α-quartz silica, H interstitial next to interstitial O, defect charge of -1 | r2SCAN meta-GGA (remark: such values missed their lab check) | initial-state O 1s core-level shift ΔEB with respect to the perfect crystal for the atom at 0.6 Å from the defect centre -2.09 eV | initial-state O 1s core-level shift ΔEB with respect to the perfect crystal for the atom at 1.7 Å from the defect centre -2.49 eV | initial-state O 1s core-level shift ΔEB with respect to the perfect crystal for the atom at 2.5 Å from the defect centre -2.22 eV | initial-state O 1s core-level shift ΔEB with respect to the perfect crystal for the atom at 2.6 Å from the defect centre -1.65 eV | initial-state O 1s core-level binding-energy shift relative to the perfect crystal (single atom 2.7 Å from the defect center, lower value of the 2 inequivalent sites at that distance) -1.95 eV | O 1s BE(defective) − BE(pristine), initial state only, single atom, higher-valued of 2 kinds of site at 2.7 Å from the defect centre -1.01 eV
vapor-phase oxidative addition (OA) step Rh(CH₂CHCH₂)(CO) + NH₃ → RhH(CH₂CHCH₂)(NH₂)(CO) | ωB97M-V//ωB97X-D3(BJ) (remark: this method missed its lab check on transition metals' reaction enthalpies) | reaction enthalpy ΔHr (298 K) 10.1 kJ mol⁻¹ | reaction Gibbs energy ΔrG at 100 °C and 1 bar 66.8 kJ mol⁻¹ | reaction Gibbs energy ΔrG at 200 °C and 1 bar 81.8 kJ mol⁻¹ | reaction Gibbs energy ΔrG at 300 °C and 1 bar 96.5 kJ mol⁻¹ | reaction Gibbs energy ΔrG at 400 °C and 1 bar 111.0 kJ mol⁻¹
the reaction CHNH* → HCN* + H* on Si-terminated hexagonal MoSi2(10-11) | rev-vdW-DF2 | breaking N-H bond distance at the TS 1.49 Å | absolute value of the transition-state imaginary frequency, frozen slab 1130 cm^-1 | net Bader charge of the adsorbate at the transition state -1.75 e | change in forward activation energy on including zero-point energy -0.18 eV
InGaZnO₄ (amorphous, low density, 5.24 g/cm³), O atom (neighbours Zn at 1.93 Å (which has 4 O), Ga at 1.94 Å (3 O), In at 2.23 Å (5 O), In at 2.27 Å (6 O); 3.09 Å from the defect) at an O vacancy holding one H (charge 0; as H on metal; the missing O was bonded to 2 Ga and 1 Zn; nearest metals Ga at 1.8 Å, Ga at 2.0 Å, Zn at 2.3 Å, In at 3.4 Å and In at 3.9 Å) | LAK on r2SCAN geometries (remark: a learned potential made the glass; it may ionize in a larger cell; this form is never the stable one in HSE06) | Ns↑ − Ns↓ in the atom's PAW sphere 0.005 electrons | np↑ − np↓ within the atomic PAW sphere 0.033 electrons
gas-phase dissociative ionization e⁻ + BMe(NH2) → B(NH2)⁺ + CH3 + 2 e⁻ | ωB97M-V//ωB97X-D3(BJ) (remark: not checked against measurements) | thermochemical threshold at 0 K 11.88 eV
adsorbed CN on Al-terminated RuAl(100) | r2SCAN+rVV10//rev-vdW-DF2 (remark: the same calculation in rev-vdW-DF2 missed its lab check) | energy of formation from CH₄(g), NH₃(g) and H₂(g) 2.45 eV
atomic Cl adsorbed on fluorinated monoclinic ZrO2(-111), with 18.0 F per nm², coverage of 0.75 nm⁻² | rev-vdW-DF2//r2SCAN+rVV10 (remark: not checked against measurements; the surface is metastable, as it has a lower form) | Ead (negative values indicate attraction to the surface) -0.39 eV | adsorption energy E_ads, with ½ E(Cl₂) as the adsorbate reference 1.02 eV
rock-salt titanium carbide in Fm3̄m, migration of the N interstitial, path: the lowest for long-range travel | DFT (PBEsol) (remark: a rival form or path lies close; not checked against measurements) | activation energy for migration under hydrostatic strain, volume change -1.5% 2.893 eV | activation energy for migration under hydrostatic strain, volume change +1.5% 2.809 eV | activation energy for migration in the most favorable orientation, (001) biaxial strain of -2% 2.949 eV | activation energy for migration in the most favorable orientation, (001) biaxial strain of +2% 2.767 eV | activation energy for migration in the most favorable orientation, uniaxially stressed along [100] to -1% strain 2.867 eV | activation energy for migration in the most favorable orientation, uniaxially stressed along [100] to +1% strain 2.829 eV
the gas-phase dissociative ionization e⁻ + CHF=CH → C2HF⁺ + H + 2 e⁻, parent molecule: 2-fluorovinyl radical | CCSD(T)//ωB97X-D3(BJ) (remark: not checked against measurements) | thermochemical threshold at 0 K 13.22 eV
amorphous InGaO_x (In/Ga = 1/5), Ga atom (bonded to 5 O; 3.82 Å from the defect) at an O vacancy holding one H (charge -1; as H on metal; the missing O was bonded to 3 Ga; nearest metals Ga at 1.8 Å, Ga at 1.9 Å, Ga at 2.2 Å, Ga at 3.3 Å and Ga at 3.9 Å) | HSE06 on r2SCAN geometries (remark: such values missed their lab check; a learned potential made the glass; metals trap two of the electrons, and in HSE06 such forms are almost never as stable as charge +1) | ⁷¹Ga C_Q -10.2 MHz
Cu in Fm-3m, cleavage through a sheet of Fe on Cu sites in the (111) plane, 4.52 Fe per nm² or 1 per 4 primitive cells of the plane, neutral cell, cut between atomic planes 2.06 Å apart | r2SCAN+rVV10 on r2SCAN geometries (remark: not checked against measurements) | change in rigid work of separation per Fe atom relative to the pure crystal 0.11 eV | σ_max of the rigid traction–separation curve (estimated at the r²SCAN peak position) 24.2 GPa | relative change in maximum cleavage stress with respect to the pristine crystal, estimated at the separation where the r²SCAN traction peaks 0.6 %
the reaction Ni(acac)2(g) + Si2H6(g) → NiSi2(s) + 2 CH3C(O)CHCCH2(g) + 2 H2(g) + 2 H2O(g), acac: acetylacetonate | CCSD(T) with measured sublimation enthalpies and rev-vdW-DF2's formation energy of the solid | change in enthalpy on reaction, ΔH, at 298 K 1.45 eV
isolated Mo adatom at an Zn-alloyed close-packed step edge on Mo(110) (Zn in alternate edge sites) | transition-state theory on r2SCAN+rVV10 (remark: this method missed its lab check on barriers; the adatom is metastable, as it's lower once it enters or rearranges the surface; the slab's magnetism may be an artefact; the added element's arrangement is assumed) | hopping rate per path for step descent at 25 °C 2e-21 s⁻¹ | hopping rate per path for step descent at 100 °C 1.1e-14 s⁻¹ | hopping rate per path for step descent at 250 °C 5.3e-07 s⁻¹ | hopping rate per path for step descent at 400 °C 0.0095 s⁻¹
Si dangling bond back-bonded to three O atoms near the SiO₂/Si(001) interface, a-SiO₂ side of interface 1, d = 3.1 Å | HSE06 hybrid DFT (remark: one site in one model; this method missed its lab check) | ε(+1/0) − E_VBM, Si 0.26 eV
decomposition of chemisorbed or physisorbed HCO to surface-bound CO and H on Al/Ir-terminated IrAl(110) | r2SCAN+rVV10//rev-vdW-DF2 (remark: the same calculation in rev-vdW-DF2 missed its lab check) | activation energy from the adsorbed reactant 0.89 eV
initially bare W(110), after adsorbing 4.7 Cl per nm², reaction Cl(g) → Cl(surface), 0.85 nm² cell | RPBE//r2SCAN+rVV10 (remark: r2SCAN+rVV10 missed its lab check) | avg. reaction energy, zero to current coverage -3.61 eV